With r²SCAN, we obtain for cubic KAgF₃ [Pm3̄m, No. 221] a formation energy of -2.04 eV/atom.

With LAK, we obtain for SrMgSi [P-62m] a formation energy of -0.33 eV/atom.

With r²SCAN, we obtain for trigonal SrEuPt₂P₂ [P3̄m1, No. 164] a formation energy of -1.29 eV/atom.

With r²SCAN+rVV10, we obtain for orthorhombic CsThICl₃F [Pnma, No. 62] a formation energy of -2.65 eV/atom.